{"formula": "surface-hydroxylated m-HfO2(001) (7.6 OH_br/nm²)", "case": "C atom (bonded to 2 O and C) of intact adsorbed acetic acid, coverage 0.95 per nm²", "xc": "r²SCAN ΔSCF on r²SCAN+rVV10 geometries", "remark": "not checked against measurements; at best metastable, as a reacted form is lower", "initial-state contribution to the C 1s core-level shift relative to C bonded to 2 O and C in gas-phase AcOH [eV]": 1.14}